First-principles data

Calculations on a monoclinic CoNiInSb(1 0 0) slab (space group P2_1) (14.6 Å thick) with LDA (remark: doubtful: it includes the strain energy of another functional's geometry) yield a surface energy σ of 0.91 J/m^2. Calculations on tin substituting for aluminum (site 2 of 7) in monoclinic WAl4 (space group Cm) (1 of 24 replaced) with r²SCAN yield a substitutional energy of 0.82 eV. Calculations on a hexagonal Zr3Ru2NiGa3(10-10) slab (space group P-62m) (6.1 Å thick) with HSE06 yield a work function of 3.64 eV. Calculations on a monoclinic IrBiSb(1 0 0) slab (space group P2_1/c) (18.3 Å thick) with rev-vdW-DF2 (remark: doubtful: it includes the strain energy of another functional's geometry) yield a surface energy σ of 1.01 J/m^2. Calculations on gallium substituting for silicon in hexagonal Y3FeAl3Si2 (space group P-62m) (1 of 6 replaced) with LDA (remark: doubtful: it includes the strain energy of another functional's geometry) yield a substitutional energy of 0.40 eV. Calculations on HfTe (space group P-6m2) with r2SCAN-L yield a calculated E_gap of 0.00 eV. Calculations on tetragonal BaIr2GaSn (space group P4/nmm) with HISS yield a N(E) within ~0.4 eV of EF of 0.340 states/eV per atom. Calculations on cobalt substituting for silicon (site 2 of 2) in alpha-SrSiO3 (1 of 6 replaced) with HSE06 yield a calculated energy separation between the highest filled and lowest empty states of 2.575 eV, a net spin magnetization integrated over the cell of 3 μB and a maximum local spin moment of 2.170 μB. Calculations on a rhombohedral CaCuZnAl(11-20) slab (space group R3m) (4.2 Å thick) with HSE06 yield a calculated E_gap of 0.00 eV. Calculations on half-Heusler ZrIrAs with r²SCAN yield a cell length a of 6.124 Å, a density of 10.37 g/cm³, an average nearest-neighbor distance of 2.652 Å and a minimum nearest-neighbour distance of 2.652 Å. With HSE06, we obtain for tetragonal BaMg2AuAg (space group I4mm) a N(E) within ~0.4 eV of EF of 0.451 states/eV per atom. With HSE06, we obtain for Cu substituting for Cd (site 3 of 6) in Cd6ZnSTe6 (space group P1) (1 in 12) (remark: doubtful: it includes the strain energy of another functional's geometry) a substitutional energy of 1.52 eV.